First-principles data

formula  symmetry  case  functional  remark  electron band mass [m_0]  measured
BaHfMoO₆  F4̄3m  -  GGA-PBE  doubtful  0.52  -
CdSnCl4  C2/m  on the lattice of PbSnCl4  WC  -  0.93  -
double perovskite Cs₂AgInF₆  -  -  r2SCAN meta-GGA  -  0.45  -
Sn2SiGeO8  Immm  -  GGA-PBE  -  0.23  -
bromargyrite (silver bromide)  -  -  GLLB-SC  -  0.21  electron mass = 0.287 m_e (polaron)
MgCdZn₄O₆  P2/m  (001) biaxial strain, ε = +1.6%  GGA-PBEsol  -  0.18  -
potassium lutetium sulfide  R3̄m  -  WC  -  0.50  -
barium tungstate  I4₁/a  at 6 gigapascals  GGA-PBE  -  1.68  -
AlB7N8  Cm  -  PBE+D3(BJ)  -  1.61  -
HfZrGe2O8  I-4  +3% biaxial strain in the (100) plane, other dimensions held  GGA-PBE  -  0.76  -
CsKNiF₆  F4̄3m  -  GGA-PBEsol  -  3.63  -
SrCaAsI  Pmm2  (001) biaxial strain, ε = +1%  optB88-vdW  -  0.27  -
Cs2LiInCl4  P4mm  -  GGA-PBEsol  -  0.57  -
Ge2SSe  Pmn21  -0.5% biaxial strain in the (010) plane  GLLB-SC  -  0.30  -
In₄BP₅  Cm  (001) biaxial strain, ε = -1%  r2SCAN meta-GGA  -  0.33  -
ordered Sn₀.₅Si₀.₅O₂  Pc  +2% (001) biaxial strain, out-of-plane dimension fixed  GGA-PBEsol  -  0.64  -
BST50  R3m  (0001) biaxial strain, ε = +1%  GGA-PBEsol  -  0.87  -
silver copper sulfide  Pnma  +1% axial strain in the [010] direction  GGA-PBE  doubtful  1.00  -
cubic perovskite barium titanate  -  -  GGA-PBE  -  0.61  BaTiO3 (P4mm): electron mass = 6.5 m_e
silica  Fddd  +1% uniaxial deformation along [100], cell otherwise fixed  GGA-PBE  -  0.55  SiO2 (amorphous): electron mass = 0.5 m_e (film, tunnelling effective mass, thermally grown thin oxide, Fowler-Nordheim tunnelling)
LiMnAsO4  I-4  -1.6% uniaxial strain along [001]  GGA-PBE  -  0.45  -
zinc hexafluorostannate  Pm  -  PBE+D3(BJ)  -  0.47  -
strontium aluminum tantalate  P4/mmm  +1.5% (001) biaxial strain, out-of-plane dimension fixed  r2SCAN meta-GGA  doubtful  0.45  -
cubic potassium zinc fluoride  -  +2% uniaxial deformation along [001], cell otherwise fixed  rSCAN  -  0.46  -